DFT results

1. tetragonal GaAl2BN4 [I-42m, No. 121], biaxially strained by -2% in the (001) plane: PET-OMAD-S (machine-learned potential) energy relative to the unstrained cell 8.771 meV/atom, mean in-plane stress, positive in tension -7.610 GPa
2. Ti2AlC MAX phase [P63/mmc, No. 194]: PBEsol resistivity from phonons at 300 K (in the basal plane) 8.359 μΩ cm, resistivity from phonons at 300 K (along c) 34.02 μΩ cm, electron-phonon coupling constant λ 0.151, electrons' mean free path at 300 K 15.94 nm; vs experiment: resistivity 39 μΩ cm (300 K), resistivity 22.7 μΩ cm (ceramic)